First-principles data

crystal  symmetry  system  theory  remark  result
CsCuS2O8  C2/m  -  r²SCAN+U  -  rigidity modulus 24 GPa; elastic modulus 58 GPa
Mn3SiO4F2  Pnma  -  r²SCAN+U  -  formation energy per atom -2.67 eV per atom
CoFeB  Fmmm  (131) face  RPBE  -  RPBE ΔE_ads(*H) -0.499 eV
LuFe4Ge2  Pnnm  -  r²SCAN  -  average vacancy-set energy 1.62 eV
FeSc7W12O48  P1  -  r²SCAN  the magnetic order is undecided  largest site-resolved magnetic moment 3.97 Bohr magnetons; saturation magnetization 0.05 T; energy advantage of parallel spin alignment over the best alternative arrangement 0.0 meV per magnetic atom
PtTc2Hf3  P4/mmm  -  r²SCAN  -  net spin moment 0.00 μB/atom
Ni7AsP2  I4/mmm  -  r²SCAN  the magnetic order is undecided  net spin moment 0.00 μB/atom
Ba2SnO4  P4/mmm  -  r²SCAN  -  B0 115 GPa